DFT results

Within HSE06 on r2SCAN geometries, 3C-SiC (F-43m) with Se on 3.12% of the Si sites (1.5×10²¹ cm⁻³) (periodic array of neutral dopants, at the undoped r2SCAN lattice, site symmetry -43m, no spin-orbit coupling) (remark: this method missed its lab check; another form is close in energy, and other methods may prefer it; the mass is rough, as the band is strongly mixed) is found to have an electron optical mass of 0.476 m_0 and an ω_p (unscreened) of 2.96 eV.

MgZnO₂:H (space group Pmc2₁) with H substituting 3.12% of O, [H_O] = 1.3×10²¹ cm⁻³ (ordered alloy, periodic array of neutral dopants, site beside 2 Mg and 2 Zn, at the undoped r2SCAN lattice, site symmetry m, no spin-orbit coupling) was studied in TASK on r2SCAN geometries (remark: the same calculation in HSE06 missed its lab check; another form is close in energy, and other methods may prefer it; the mass is rough, as the band is strongly mixed), where its electron optical mass equals 0.712 m_0 and its ω_p (unscreened) equals 1.60 eV.

heavily bismuth-doped 4H-SiC (P6_3mc) with 1.56% carbon-site substitution (7.6×10²⁰ cm⁻³) (periodic array of neutral dopants, site beside 4 Si (hexagonal), at the undoped r2SCAN lattice, site symmetry 3m, no spin-orbit coupling) was studied in HSE06 on r2SCAN geometries (remark: this method missed its lab check; another form is close in energy, and other methods may prefer it), where its electron optical mass equals 0.433 m_0 and its ω_p (unscreened) equals 1.55 eV.